CF2 adsorbed on Mo(110), with half a layer of O in threefold hollows (2×1) (coverage 0.89 per nm², intact) was studied in rev-vdW-DF2 (remark: not checked against measurements), where its adsorption energy (negative if bound) equals -2.16 eV.
the gas-phase dissociative ionization e⁻ + VS → V + S⁺ + 2 e⁻ was studied in CCSD(T)//ωB97X-D3(BJ) (remark: not checked against measurements; some of this molecule's thresholds have a large triples correction; a ground state's spin is unsure), where its thermochemical threshold energy at 0 K equals 14.59 eV.
N on O's site in amorphous In-Ga-Zn oxide (In:Ga:Zn = 2:2:1) (at an O site originally bonded to Ga at 1.83 Å, Zn at 1.99 Å, In at 2.18 Å) was studied in HISS (remark: a learned potential made the glass; not checked against measurements, and a related check on crystals missed; one site in one model), where its transition level below conduction band (+1/-1) equals 1.18 eV and its transition level above valence band (+1/-1) equals 2.15 eV.
Within LAK on r²SCAN geometries, an O atom (bonded to 1 In and 3 Zn at 1.94 to 2.18 Å) in In-Ga-Zn oxide (amorphous, 1:1:4 metal atomic ratio) (quenched, defect-free, sample ID 3) (remark: such values missed their lab check; a learned potential made the glass) is found to have a quadrupole coupling C_Q of ¹⁷O of 2.17 MHz.
Within r²SCAN, B on Si's site in zinc-blende GeSi (F-43m) (ordered model, charge -1) is found to have a distance from B to Ge (the 4 nearest Ge) of 2.15 Å and a stretching force constant between B and Ge (the 4 nearest Ge) of 6.0 eV/Å².
Within ωB97X-D3(BJ), gaseous Ni(PF3)4⁻ (doublet, anion of: tetrakis(trifluorophosphine)nickel) is found to have a Hirshfeld charge on the Ni atom of -0.29 e, a least positive Hirshfeld charge on one trifluorophosphine ligand of -0.52 e, a most positive Hirshfeld charge on one trifluorophosphine ligand of -0.07 e, a Hirshfeld spin population on the Ni atom of 0.05, a lowest Hirshfeld spin population on one trifluorophosphine ligand of 0.03 and a highest Hirshfeld spin population on one trifluorophosphine ligand of 0.87.
Within r²SCAN, flat, uncovered fcc-Cu(211) surface without adsorbates (1×1 lateral periodicity) is found to have a relaxation of the top interlayer spacing (negative if it contracts) of -13.1 %.
Within LAK on r²SCAN geometries, a metal with a share of the trapped electrons at an O vacancy (charge 0) in amorphous InGaZnO4 (cooled at 3 K/ps) (remark: such values missed their lab check; a learned potential made the glass; some sites may ionize in a larger cell; some sites include a lasting rearrangement of the glass) is found to have a size of the quadrupole coupling C_Q of ⁶⁷Zn (mean over 11 sites where that is Zn) of 16.6 MHz, a size of the quadrupole coupling C_Q of ⁶⁷Zn (lowest of 11 sites where that is Zn) of 11.2 MHz, a size of the quadrupole coupling C_Q of ⁶⁷Zn (highest of 11 sites where that is Zn) of 23.7 MHz and a scatter (1σ) of the size of the quadrupole coupling C_Q of ⁶⁷Zn (over 11 sites where that is Zn) of 4.3 MHz.
the post-reaction complex of the silylation MoO2F2 + SiH2Cl2 → MoO2(SiHCl2)F + HF in the gas phase (spin-zero state) was studied in ωB97X-D3(BJ), where its entropy at 298 K and 1 bar relative to the separated reactants equals -144.6 J/(mol K) and its total Hirshfeld charge on the first reactant's atoms equals -0.18 e.
An Al atom (in AlCl2; bonded to 2 Cl, and to 3 Rh of the surface) of the adsorbed product of the step AlCl3 → AlCl2* + Cl* on bare Rh(111) (coverage 1.01 per nm²) was studied in PBEsol ΔSCF on r²SCAN+rVV10 geometries (remark: its lab check passed, but had no case like this; its calibration, in a metal, may not carry over; the product may have lower forms), where its core-level Al 2p3/2 binding energy (from the Fermi level, calibrated to one measured line) equals 72.98 eV.
Within scalar-relativistic ωB97M-V, a two-atom system of uncharged Sc and Lu in free space (ΔE = E_pair − ΣE_atom, lowest electronic state identified) (remark: not checked against measurements) is found to have an interaction energy (2.2 Å apart) of 0.804 eV and an interaction energy (2.4 Å apart) of 0.029 eV.
Within r²SCAN, an O atom (bonded to 3 In and 1 Zn; 3.78 Å from the defect) at an O vacancy (charge 0; the missing O was bonded to 3 In and 1 Zn; nearest metals Zn at 1.6 Å, In at 1.9 Å, In at 2.5 Å, In at 2.9 Å and In at 3.1 Å) in In-Ga-Zn oxide (amorphous, 3:1:2 metal atomic ratio) (remark: not checked against measurements; a learned potential made the glass; it may ionize in a larger cell; with the core hole its sign may differ) is found to have an initial-state O 1s binding-energy shift (relative to its element's mean in the defect-free film) of 0.09 eV and an initial-state O 1s binding-energy shift (relative to the same atom without the defect) of -0.39 eV.
The La_Sc defect in cubic Sc2O3 (site 8a, first coordination shell 6 × O, average site–O distance 2.12 Å) was studied in HSE, where its highest stable charge equals 1 e and its lowest stable charge equals 0.00 e.
The (C_Si + H_i) complex in beta-Si3N4 (M_tot = 0 μ_B at q = -1, M_tot = 1 μ_B at q = -2) was studied in r²SCAN (remark: it has rearranged away from the named sites; one charge is never the lowest (negative U); one vibration describes it poorly; such values missed their lab check), where its Huang Rhys factor (charge -1, from the geometry of charge -2) equals 21, its effective phonon energy (charge -1, along the -1/-2 configuration coordinate) equals 85 meV, its effective phonon energy (charge -2, along the -1/-2 configuration coordinate) equals 46 meV and its emission width at 0 K (hole capture at charge -2) equals 0.52 eV.
a two-atom system of uncharged Mn and As in free space (lowest-energy spin-unrestricted solution found) was studied in scalar-relativistic r²SCAN, where its net number of unpaired spins (0.25 Å apart) equals 2, its net number of unpaired spins (0.3 Å apart) equals 2, its net number of unpaired spins (0.35 Å apart) equals 0.00, its net number of unpaired spins (0.4 Å apart) equals 0.00, its net number of unpaired spins (0.45 Å apart) equals 0.00 and its net number of unpaired spins (0.5 Å apart) equals 0.00.
the unimolecular decomposition of CoCl2(OH)(g) to CoCl(OH)(g) and Cl(g) was studied in r²SCAN-D4//ωB97X-D3(BJ) (remark: not checked against measurements), where its bond dissociation energy at 0 K equals 2.67 eV.